Computed values

Within PET-OMAD-S (machine-learned potential), the Au-Cu-Sn compound AuCuSn2 in P3m1 is found to have an incompressibility of 84 GPa.
Within MACE-MPA-0+D3(BJ) (machine-learned potential), the copper indium gallium oxide Cu2InGaO4 in P-3m1 is found to have an incompressibility of 132 GPa.
Within DFT (PBEsol), Bi2Sb2SeTe5 in Cm is found to have an incompressibility of 36 GPa.
the magnesium cadmium zinc selenide Mg3Cd2ZnSe6 in Cm was studied in PET-OMat-S (machine-learned potential), where its incompressibility equals 46 GPa.
Within DFT (PBEsol), InGa2PAs2 in I-4m2 is found to have an incompressibility of 68 GPa.
Li4GeS4 in Cmcm was studied in SevenNet-0+D3(BJ) (machine-learned potential), where its incompressibility equals 39 GPa.
Y2Sc6AlInN10 in P1 was studied in PET-OMAD-S (machine-learned potential), where its incompressibility equals 182 GPa.
Within DFT (PBE), the sodium lithium iodide NaLi3I4 in Pm-3m is found to have an incompressibility of 19 GPa.
Within SevenNet-l3i5 (machine-learned potential), the Co-Pd compound Co3Pd in Imm2 is found to have an incompressibility of 177 GPa.
Within EAM (force field), the Fe-Ni compound Fe2Ni3 in C2/m is found to have an incompressibility of 186 GPa.
GaAl2InO6 in Pm was studied in MACE-MPA-0 (machine-learned potential), where its incompressibility equals 184 GPa.
CdHgTe2 in P-4m2 was studied in PET-MAD-S 1.6 (machine-learned potential), where its incompressibility equals 38 GPa.